Computed values

At the r²SCAN+rVV10 level, HfZr₂WN₄ (#25) (remark: doubtful: it includes the strain energy of another functional's geometry) shows a heat of formation of -1.55 eV per atom.
According to HSE06+D3(BJ), WSnS₂Se₂ (#187) has a heat of formation of -0.36 eV per atom.
According to AM05, Pt₅Ni (#123) has a heat of formation of -0.03 eV per atom.
At the r²SCAN+rVV10 level, CoNi₃ (#139) shows a heat of formation of 0.00 eV per atom.